WZ indium phosphide by r²SCAN+rVV10 -> net moment 0.0 μB/atom
ScWGe2 (scandium tungsten germanide) (Immm, orthorhombic) by DFT-r2SCAN -> net moment 0.0 μB/atom
Ca4VO5 (C2/m) by DFT-r2SCAN -> net moment 0.0 μB/atom
Sc2InN3 (scandium indium nitride) (C2/m, monoclinic) by DFT-r2SCAN -> net moment 0.0 μB/atom
Zn2Mn3O8 (zinc manganese oxide) (P4332, cubic) by r²SCAN+U -> net moment 0.7 μB/atom
Ni3VO5 (nickel vanadium oxide) (Cm, monoclinic) by r²SCAN+U -> net moment 0.0 μB/atom
MgMnO2 (magnesium manganese oxide) (R-3m, rhombohedral) by r²SCAN+U -> net moment 0.0 μB/atom
CrSeAt (Pmmn, orthorhombic) by r²SCAN+rVV10 (remark: the magnetic order is undecided) -> net moment 1.0 μB/atom
SrRu2O4 (I41/amd) by DFT-r2SCAN -> net moment 0.0 μB/atom
Hf2PNS (R-3m, rhombohedral) by r²SCAN+rVV10 -> net moment 0.0 μB/atom
AlHf3N5 (Pnma) by DFT-r2SCAN -> net moment 0.0 μB/atom
ZnCO3·5H2O (P-1, triclinic) by r²SCAN+rVV10 -> net moment 0.0 μB/atom
CrO2 (chromium dioxide) (Pmmn, orthorhombic) by r²SCAN+rVV10 -> net moment 0.7 μB/atom; vs experiment: CrO2 (P42/mnm): saturation moment per atom = 0.677 μB
Ru3Pt3Ga (P1) by DFT-r2SCAN -> net moment 0.0 μB/atom
spinel magnesium scandium sulfide by DFT-r2SCAN -> net moment 0.0 μB/atom
Ni2MoO5 (nickel molybdenum oxide) (I41/amd, tetragonal) by r²SCAN+U -> net moment 0.0 μB/atom